Computed values

formula	system	method	remark	result
Rh in place of one Si atom in the top plane of the Si-terminated hexagonal MoSi2(10-11) surface	-	r2SCAN+rVV10 on rescaled rev-vdW-DF2 geometries	the same calculation in rev-vdW-DF2 missed its lab check on pure metals	formation energy of substitutional Rh on the Si site (referenced to the elemental solids) 0.85 eV; segregation energy ΔE_seg referenced to a like site 4.5 Å beneath the surface (negative values favour this site) -0.72 eV
Ti_Zr in ZrSi2(021) (Si-terminated, site depth 4.6 Å)	b > a > c	rev-vdW-DF2	this method missed its lab check on pure metals	formation energy of substitutional Ti on the Zr site (referenced to the elemental solids) 0.55 eV
single hydrogen atom substituted into the copper lattice 1.8 Å beneath the (100) face	H off-centre in the vacancy, vacancy formation energy included	r2SCAN+rVV10 on rescaled rev-vdW-DF2 geometries	the same calculation in rev-vdW-DF2 missed its lab check on pure metals	substitution energy of H for Cu, H from gaseous ½ H2, Cu returned to solid Cu 0.51 eV; segregation energy ΔE_seg referenced to a like site 5.4 Å beneath the surface (negative values favour this site) -0.80 eV
Co/Si-terminated CoSi2(110) with one Co atom 3.8 Å below the surface replaced by In	-	BEEF-vdW on rescaled rev-vdW-DF2 geometries	the same calculation in rev-vdW-DF2 missed its lab check on pure metals	In-for-Co substitutional energy with μ(In) = E(InH3, gas) − (3/2)E(H2, gas) and μ(Co) = E(FM bulk Co) per atom 1.88 eV
substitutional Ga on the Ti site in amorphous TiB2	averaged over sites	r2SCAN	not checked against measurements; a learned potential made the glass	substitution energy relative to bulk Ga and bulk Ti 2.95 eV
Sc in place of one Ni atom 3.3 Å below the Ni/Si-terminated NiSi(010) surface	axes b < a < c	rev-vdW-DF2	this method missed its lab check on pure metals; metastable, as a structure with a displaced host atom lies over 1 eV lower	Sc_Ni defect formation energy (μ_Sc from solid Sc, μ_Ni from ferromagnetic bulk Ni) 1.69 eV; segregation energy ΔE_seg referenced to a like site 5.0 Å beneath the surface (negative values favour this site) -0.20 eV
Nb on Pd's site in amorphous Pd80Si20	mean over sites	r2SCAN	not checked against measurements; a learned potential made the glass	substitution energy relative to bulk Nb and bulk Pd 0.12 eV
substitutional Hf on the W site in amorphous W2C	averaged over sites	PBEsol on r2SCAN geometries	not checked against measurements; a learned potential made the glass	substitution energy relative to bulk Hf and bulk W -1.15 eV